Q: What does r2SCAN+U give for monoclinic Ag3F6I2Mn (C2/m)?
A: The resistivity–mean free path product along the worst axis is 108 ×10⁻¹⁶ Ω m² and the current spin polarization is 14 %.